First-principles data

## ZrPt4Au4 [I4/mmm], +2.25% [100]/[001] shear strain
DFT-PBEsol results
computed band gap: 0.0 eV

## NiGaSi2O6 [R3], R3 order with 46% unlike pairs
vdW-DF2 results
computed band gap: 0.0 eV

## NaCP [Cm], P = 0.5 GPa
DFT-PBEsol results
computed band gap: 1.0 eV

## C6H10Cl4N4Sn [P-1], P = 1.5 GPa
r²SCAN+D3(BJ) results
computed band gap: 1.7 eV

## MgTaVO6 [Cm]
DFT-HSE06 results
computed band gap: 4.0 eV

## Zn4NiMnGa2 [P4/mmm]
HISS results
remark: not the ground state
computed band gap: 0.0 eV

## ScMn3Au12 [P4/mmm]
DFT-PBEsol results
remark: not the ground state
computed band gap: 0.0 eV

## SbCl5 [P2_1/c], P = 4 GPa
HISS results
computed band gap: 3.5 eV

## Ag2GaAsSe4 [I-4]
PBEsol+D3 results
computed band gap: 0.9 eV

## Ti3IrNi3Si5 [R3m], ε_biax = -1% in the (0001) plane
DFT-r2SCAN results
computed band gap: 0.0 eV

## Cd6Au [R-3]
DFT (LDA) results
computed band gap: 0.0 eV

## Ag4SiGeS6 [P1], +2% uniaxial strain along [100]
B1WC results
computed band gap: 1.8 eV

## NiTlTe [C2/m], cell parameters taken from NiTlSe
r²SCAN+rVV10 results
computed band gap: 0.0 eV

## ScNiC2 [Amm2]
PBEsol+SOC results
computed band gap: 0.0 eV

## HfCoSi [Pnma], -2.4% biaxial strain in the (001) plane
DFT-r2SCAN results
computed band gap: 0.0 eV

## ordered Li4Sn0.5Ge0.5O4 [Amm2]
GW (G0W0 from r²SCAN) results
computed band gap: 6.0 eV